At the r2SCANh level, Ba5Bi2O2 (space group Pnma) shows a net magnetization of 0.00 μ_B/atom.
At the r²SCAN level, CaZn₃O₄ (space group Pm3̄m) shows a net magnetization of 0.00 μ_B/atom.
At the r²SCAN level, TaGeSi (space group P3₂12) shows a net magnetization of 0.00 μ_B/atom.
At the r²SCAN level, NiAl5 (space group I4/mcm) shows a net magnetization of 0.00 μ_B/atom.
According to HSE06, Nd₂SiP (space group Cmcm) (remark: 4f moments left out) has a net magnetization of 0.00 μ_B/atom.
According to r²SCAN, BaMg5Ga3 (space group Cmcm) has a net magnetization of 0.00 μ_B/atom.
According to r2SCAN+U+rVV10, double perovskite Gd₂ZnTiO₆ has a net magnetization of 0.00 μ_B/atom.
According to HSE06+D3, InP has a net magnetization of 0.00 μ_B/atom.
At the r²SCAN level, TlZnF3 (space group Pm-3m) shows a net magnetization of 0.00 μ_B/atom.
At the r²SCAN level, Sn₂(PO₄)Cl (space group Ama2) shows a net magnetization of 0.00 μ_B/atom.
According to r2SCAN0, Y8BiSc7O24 (space group P-1) has a net magnetization of 0.00 μ_B/atom.
According to r²SCAN, cubic inverse perovskite Ba₃SbN has a net magnetization of 0.00 μ_B/atom.
At the r2SCAN+rVV10 level, Tl2TiS3 (space group C2/c) shows a net magnetization of 0.00 μ_B/atom.
At the HSE06 level, B₂AsP (space group I4̄2d) shows a net magnetization of 0.00 μ_B/atom.
According to HSEsol, Cs₁₂Pb₁₁MgBr₂₄Cl₁₂ (space group C2/m) has a net magnetization of 0.00 μ_B/atom.
At the r²SCAN level, Th₂Cu₂Tl (space group Cmmm) shows a net magnetization of 0.00 μ_B/atom.